Formula; System; Functional; Remark; Aluminum 2p3/2 core-electron binding energy shift (ΔCEBE) from the same level in the substrate [eV]
bare amorphous Al2O3; "surface Al atom (bonded to 3 O, and to 2 O of the adsorbate; 0.5 Å below the adsorbate-free surface's top heavy atom) beside reacted acetylacetone (enol) (split into C5H7O2 (on Al) and H (on O)), coverage 0.90 per nm²"; PBEsol ΔSCF on r2SCAN+rVV10 geometries; "one small patch, and a learned potential made the glass; other products may be lower"; -0.02